DFT results

crystal & space group & method & theoretical widest band gap in the vicinity of the Fermi level [eV] & theoretical energy separation between the highest filled and lowest empty states [eV] \\
\hline
tetragonal strontium molybdate(VI) & - & DD-r2SCANH & 6.656 & 6.656 \\
Sc3In2Al3N8 & P3m1 & hybrid DFT (HSE06) & 2.473 & 2.473 \\